wurtzite GaN (space group P6$_3$mc), iron–beryllium complex ($\mathrm{Fe_{Ga}}$–$\mathrm{Be_{i}}$), Cs-symmetric defect, net charge 0 by r2SCAN meta-GGA -> average distance between the defect Be atom and 2 neighboring N atoms 1.612 Å, net μ$_{spin}$ 3 Bohr magnetons